Calculated properties

(010)-oriented Ba(O2)2 surface (space group P2_1/c, No. 14), O-terminated, with O and Ba beneath, from the bulk band edges; r2SCAN; CBM depth below vacuum: 4.84 eV
NiMn0.5Cu0.5F6 (space group R-3), random alloy; r2SCAN+U; formation energy from the elements: -2.09 eV/atom
Zn0.933Sn0.067O (space group P6_3mc, No. 186), random solid solution; r2SCAN (remark: The cell didn't keep the structure that is given, since its atoms moved up to 1.1 Å from their sites, so its values are those of a distorted form; The semilocal gap was 0.29 eV narrower at other k-points than at the end members' valleys, so the gap is too wide by about that); volume: 12.1 Å³ per atom
K2Zn(H2P2O7)2·2H2O (space group P-1, No. 2), point defect Li_Zn, optimal growth conditions for forming the defect; r2SCAN with HSE06 band edges; ΔH_f (E_F = E_VBM + E_g/2): 0.34 eV
BiMnO(AsO4) (space group P-1), (010) surface, ending in half a plane of O over half a plane of Bi, half a plane of Bi, half a plane of O and O; r2SCAN+U; occupied surface-state energy referenced to the valence band top: 0.12 eV; E_CBM − E_SS (lowest unoccupied surface state): 0.36 eV; isotropic surface stress f (tensile positive): 0.9 N/m
PbB4O7 (space group Pmn2_1, No. 31), point defect C_O, Wyckoff site 4b, x = 0.22, y = 0.87, z = 0.32, growth conditions minimizing the defect formation energy; r2SCAN with HSE06 band edges (remark: further charges may be stable); defect formation energy at the valence band maximum (q = -2): 9.74 eV
Mg2SnGeN4 (space group Pmn21), neutral N vacancy, site 4b at 0.23 0.82 0.11, N-rich; r2SCAN; defect formation energy: 2.63 eV
(101)-oriented ordered Zr1.5Ti0.5Bi surface (space group Immm, No. 71), Bi-terminated, with Zr beneath; r2SCAN; work function Φ: 4.18 eV